Calculated properties

Calculations on the reaction Si3H8* → SiH3SiH2SiH2* + H* on Si-terminated CoSi2(111) precovered with 4.0 (Cp) per nm² (1.49 nm² cell) with rev-vdW-DF2 (remark: the layer has a lower arrangement that the search missed) yield a d(Si–H) at the transition state for the bond being cleaved of 1.86 Å, a modulus of the imaginary harmonic frequency of the transition structure on a rigid slab of 634 cm^-1, a net adsorbate charge at the transition state from Bader analysis of -0.17 e and a zero-point energy correction to the forward activation energy of -0.12 eV.
Calculations on SiH2Br2* dissociation to SiHBr2* + H* over Si-terminated HfSi(210) (lattice constants b < c < a) with rev-vdW-DF2 (remark: it probably has a faster way to split) yield a d(Si–H) at the transition state for the bond being cleaved of 2.08 Å, a modulus of the imaginary harmonic frequency of the transition structure on a rigid slab of 449 cm^-1, a net adsorbate charge at the transition state from Bader analysis of -1.06 e and a zero-point energy correction to the forward activation energy of -0.08 eV.